Computed values

[r²SCAN] VWZn in P3m1, #156, +2% biaxial (11-20) strain at constant perpendicular cell length: average nearest-neighbor distance ⟨d_NN⟩ = 2.619 Å, minimum first-shell distance around Zn = 2.619 Å, maximum first-shell bond length around zinc = 3.145 Å
[r²SCAN+D3(BJ)] Si2C3 in Imma, +2.4% biaxial strain in the (010) plane, other dimensions held: average nearest-neighbor distance ⟨d_NN⟩ = 1.681 Å, minimum first-shell distance around C = 1.481 Å, maximum first-shell bond length around carbon = 1.545 Å
[r²SCAN+D3(BJ)] SbS in P-3m1, #164, +1% biaxial (0001) strain at constant perpendicular cell length: average nearest-neighbor distance ⟨d_NN⟩ = 2.745 Å, minimum first-shell distance around S = 2.678 Å, maximum first-shell bond length around sulfur = 2.912 Å
[r²SCAN] Hf7Ni6 in R-3m, on the lattice of Ti7Ni6: average nearest-neighbor distance ⟨d_NN⟩ = 2.508 Å, mean first-shell distance ⟨R⟩ for the Hf site = 2.787 Å
[r²SCAN] Pd₂Sn₃ in P6₃/mmc, #194, -4.5% biaxial (10-10) strain at constant perpendicular cell length: average nearest-neighbor distance ⟨d_NN⟩ = 2.652 Å, minimum first-shell distance around Sn = 2.619 Å, maximum first-shell bond length around tin = 3.433 Å
[r²SCAN] MgLa2CoO6 in R-3, +1.6% uniaxial strain along [0001], other dimensions held: average nearest-neighbor distance ⟨d_NN⟩ = 2.009 Å, minimum first-shell distance around Co = 1.880 Å, maximum first-shell bond length around cobalt = 1.880 Å
[PBEsol] Ba₂SnBi₅ in I4mm, #107, constrained to the Ba₂AlBi₅ lattice: average nearest-neighbor distance ⟨d_NN⟩ = 3.300 Å, average distance from the Sn site to its 4 nearest neighbors = 3.181 Å
[r²SCAN] Ruddlesden–Popper Sr₄Cr₃O₁₀, +1.6% biaxial (001) strain at constant perpendicular cell length (remark: not the ground state): average nearest-neighbor distance ⟨d_NN⟩ = 2.081 Å, minimum first-shell distance around O = 1.852 Å, maximum first-shell bond length around oxygen = 1.971 Å
[PBEsol] CdSeO₄ in Pmn2₁, #31, constrained to the CdSO₄ lattice: average nearest-neighbor distance ⟨d_NN⟩ = 1.747 Å, average distance from the Se site to its 4 nearest neighbors = 1.660 Å
[PBEsol] LiOsSb2O6 in R3, on the lattice of LiOsBi2O6: average nearest-neighbor distance ⟨d_NN⟩ = 2.035 Å, average distance from the Sb site to its 6 nearest neighbors = 2.273 Å
[r²SCAN] In₂Al₅As₄Bi₃ in R3m, #160, constrained to the In₂Al₅As₄Sb₃ lattice: average nearest-neighbor distance ⟨d_NN⟩ = 2.535 Å, average distance from the Bi site to its 4 nearest neighbors = 2.718 Å
[PBEsol] La₂NiLiGe₄ in Amm2, #38, constrained to the La₂NiCuGe₄ lattice: average nearest-neighbor distance ⟨d_NN⟩ = 2.566 Å, average distance from the Li site to its 5 nearest neighbors = 2.471 Å
[r²SCAN+rVV10] ZrTiSe₃Te in Cm, #8, -3% biaxial (100) strain at constant perpendicular cell length: average nearest-neighbor distance ⟨d_NN⟩ = 2.604 Å, minimum first-shell distance around Se = 2.538 Å, maximum first-shell bond length around selenium = 2.657 Å
[r²SCAN] Zn₂Pb₂GeO₈ in C2/m, #12, constrained to the Zn₂Sn₂GeO₈ lattice: average nearest-neighbor distance ⟨d_NN⟩ = 1.940 Å, average distance from the Pb site to its 6 nearest neighbors = 2.156 Å
[PBEsol] La₃Fe₂Ge₄ in C2/m, #12, strained +1.2% in shear between [100] and [010]: average nearest-neighbor distance ⟨d_NN⟩ = 2.585 Å, minimum first-shell distance around Ge = 2.337 Å, maximum first-shell bond length around germanium = 2.370 Å
[PBEsol] MnPtSn in F-43m, #216, constrained to the UPtSn lattice: average nearest-neighbor distance ⟨d_NN⟩ = 2.844 Å, average distance from the Mn site to its 4 nearest neighbors = 2.844 Å